According to r2SCAN+U, Ag3 Mn1 O4 [C2/c, No. 15] has a hole mass 10° off the c-axis of 0.98 m_0, a m*_h,b of 1.2 m_0 and a m_h at 10° to the (100) plane normal of 5.6 m_0.

At the r2SCAN+rVV10 level, Pb3 S1 Se2 [Immm, No. 71] shows an E_form of -0.66 eV/atom.

According to r2SCAN, Mn3Ni2Si [Fd-3m] has a net spin moment of 0.70 μ_B/atom.

At the r2SCAN level, Sc6Ni16Ga7 [Fm-3m] shows a Sc 3d partial density of states at the Fermi level per eV per Sc atom of 0.77, a Ni 3d partial density of states at the Fermi level per eV per Ni atom of 0.73, a Ga 4s partial density of states at the Fermi level per eV per Ga atom of 0.040 and a Ga 4p partial density of states at the Fermi level per eV per Ga atom of 0.49.

At the r2SCAN level, Y4SnC2Bi [P-6m2] shows a worst-axis ρ_0λ of 250 ×10⁻¹⁶ Ω m².

According to r2SCAN, Ni1 Sr4 [Pm3̄m, No. 221] has a Sr 4d partial density of states at the Fermi level per eV per Sr atom of 0.63 and a Ni 3d partial density of states at the Fermi level per eV per Ni atom of 0.22.

At the HSE06 level, Fe2 Na3 O6 Sn1 [C2, No. 5] shows a calculated min. direct gap of 1.90 eV and a calculated band gap with SOC of 1.90 eV.

At the r2SCAN+rVV10 level, Br8 In3 K3 Sn1 [R3̄m, No. 166] shows a conduction-band effective mass of 0.52 m_0.